{"compound": "Nb14RhZn", "space_group": "Cmmm", "method": "r2SCAN meta-GGA", "mean Bader effective charge Q_B of Nb [e]": 0.15, "mean Bader effective charge Q_B of Rh [e]": -1.51, "mean Bader effective charge Q_B of Zn [e]": -0.64}
{"compound": "LaNi2Au", "space_group": "Pmma", "method": "r2SCAN meta-GGA", "mean Bader effective charge Q_B of La [e]": 1.49, "mean Bader effective charge Q_B of Ni [e]": -0.24, "mean Bader effective charge Q_B of Au [e]": -1.00}
{"compound": "C24H12", "space_group": "P2_1/c", "method": "r2SCAN+rVV10", "mean Bader effective charge Q_B of C [e]": -0.02, "mean Bader effective charge Q_B of H [e]": 0.05}
{"compound": "K2PbO2", "space_group": "P-1", "method": "r2SCAN meta-GGA", "mean Bader effective charge Q_B of K [e]": 0.81, "mean Bader effective charge Q_B of Pb [e]": 0.98, "mean Bader effective charge Q_B of O [e]": -1.30}
{"compound": "NdIrIn2", "space_group": "Cmcm", "method": "r2SCAN meta-GGA", "mean Bader effective charge Q_B of Nd [e]": 1.51, "mean Bader effective charge Q_B of Ir [e]": -1.64, "mean Bader effective charge Q_B of In [e]": 0.07}
{"compound": "CaAgBi", "space_group": "P6_3mc", "method": "r2SCAN+rVV10", "mean Bader effective charge Q_B of Ca [e]": 1.40, "mean Bader effective charge Q_B of Ag [e]": -0.45, "mean Bader effective charge Q_B of Bi [e]": -0.95}
{"compound": "Ca3Cu2Ga2", "space_group": "Pbcm", "method": "r2SCAN meta-GGA", "mean Bader effective charge Q_B of Ca [e]": 1.32, "mean Bader effective charge Q_B of Cu [e]": -0.82, "mean Bader effective charge Q_B of Ga [e]": -1.16}
{"compound": "Sr2CrPd3As4", "space_group": "P-4m2", "method": "r2SCAN meta-GGA", "mean Bader effective charge Q_B of Sr [e]": 1.43, "mean Bader effective charge Q_B of Cr [e]": 0.78, "mean Bader effective charge Q_B of Pd [e]": -0.45, "mean Bader effective charge Q_B of As [e]": -0.57}
{"compound": "UCu4Al8", "space_group": "I4/mmm", "method": "r2SCAN meta-GGA", "mean Bader effective charge Q_B of U [e]": 1.02, "mean Bader effective charge Q_B of Cu [e]": -1.36, "mean Bader effective charge Q_B of Al [e]": 0.55}
{"compound": "FeBi2", "space_group": "I4/mcm", "method": "r2SCAN meta-GGA", "mean Bader effective charge Q_B of Fe [e]": 0.20, "mean Bader effective charge Q_B of Bi [e]": -0.10}
{"compound": "Li2ThI6", "space_group": "P-31c", "method": "r2SCAN+rVV10", "mean Bader effective charge Q_B of Li [e]": 0.91, "mean Bader effective charge Q_B of Th [e]": 2.25, "mean Bader effective charge Q_B of I [e]": -0.68}
{"compound": "KRuP", "space_group": "P4/nmm", "method": "r2SCAN+rVV10", "mean Bader effective charge Q_B of K [e]": 0.71, "mean Bader effective charge Q_B of Ru [e]": -0.06, "mean Bader effective charge Q_B of P [e]": -0.65}
{"compound": "CmNi2Pt3", "space_group": "P6/mmm", "method": "r2SCAN meta-GGA", "Bader partial charge averaged over Cm sites [e]": 1.67, "mean Bader effective charge Q_B of Ni [e]": 0.11, "mean Bader effective charge Q_B of Pt [e]": -0.63}
{"compound": "NaSrTlSn", "space_group": "F-43m", "method": "r2SCAN meta-GGA", "mean Bader effective charge Q_B of Na [e]": 0.79, "mean Bader effective charge Q_B of Sr [e]": 1.29, "mean Bader effective charge Q_B of Tl [e]": -0.56, "mean Bader effective charge Q_B of Sn [e]": -1.53}
{"compound": "HfCo4Si2", "space_group": "P4_2/mnm", "method": "r2SCAN meta-GGA", "mean Bader effective charge Q_B of Hf [e]": 1.71, "mean Bader effective charge Q_B of Co [e]": -0.26, "mean Bader effective charge Q_B of Si [e]": -0.34}
{"compound": "CuInSiS4", "space_group": "I-4", "method": "r2SCAN meta-GGA", "mean Bader effective charge Q_B of Cu [e]": 0.55, "mean Bader effective charge Q_B of In [e]": 1.35, "mean Bader effective charge Q_B of Si [e]": 2.67, "mean Bader effective charge Q_B of S [e]": -1.14}
{"compound": "MoRhPd4", "space_group": "P2/m", "method": "r2SCAN meta-GGA", "mean Bader effective charge Q_B of Mo [e]": 0.89, "mean Bader effective charge Q_B of Rh [e]": -0.26, "mean Bader effective charge Q_B of Pd [e]": -0.16}
{"compound": "Tl3MnIn3Cl8", "space_group": "R-3m", "method": "r2SCAN+U+rVV10", "mean Bader effective charge Q_B of Tl [e]": 0.73, "mean Bader effective charge Q_B of Mn [e]": 1.46, "mean Bader effective charge Q_B of In [e]": 0.79, "mean Bader effective charge Q_B of Cl [e]": -0.75}
{"compound": "La3AlSe6", "space_group": "Cmc2_1", "method": "r2SCAN+rVV10", "mean Bader effective charge Q_B of La [e]": 1.87, "mean Bader effective charge Q_B of Al [e]": 2.23, "mean Bader effective charge Q_B of Se [e]": -1.31}
{"compound": "C11H14Cl2F4N2OOs", "space_group": "P-1", "method": "r2SCAN+rVV10", "mean Bader effective charge Q_B of F [e]": -0.68}
{"compound": "Rh2Zn5", "space_group": "Pbam", "method": "r2SCAN meta-GGA", "mean Bader effective charge Q_B of Rh [e]": -0.71, "mean Bader effective charge Q_B of Zn [e]": 0.28}
{"compound": "La6FeCu2", "space_group": "P21/c", "method": "r2SCAN meta-GGA", "mean Bader effective charge Q_B of La [e]": 0.76, "mean Bader effective charge Q_B of Fe [e]": -1.43, "mean Bader effective charge Q_B of Cu [e]": -1.56}
{"compound": "β-Mn2V2O7", "space_group": "C2/m", "method": "r2SCAN+U", "mean Bader effective charge Q_B of Mn [e]": 1.64, "mean Bader effective charge Q_B of V [e]": 2.31, "mean Bader effective charge Q_B of O [e]": -1.13}
{"compound": "SrMg2", "space_group": "Imma", "method": "r2SCAN meta-GGA", "mean Bader effective charge Q_B of Sr [e]": 1.23, "mean Bader effective charge Q_B of Mg [e]": -0.62}